Crystal  Symmetry  Theory  Remark  Energy of formation [eV/atom]
NbMoN2  P-6  DFT-PBE  doubtful: it includes the strain energy of another functional's geometry  -0.68